At the r2SCAN+D4 level, the (10-14) surface of As3Se4 (R-3m) shows a surface energy σ of 0.2 J/m².
At the r2SCAN+rVV10 level, the (10-2) surface of BiGe3Te6 (P21/m) (remark: perhaps lowered by a distortion) shows a surface energy σ of 0.2 J/m².